Computed values

crystal & case & theory & electron affinity [eV] \\
\hline
tin(II) selenide (SnSe) & 2D slab & HSE06 & 3.31 \\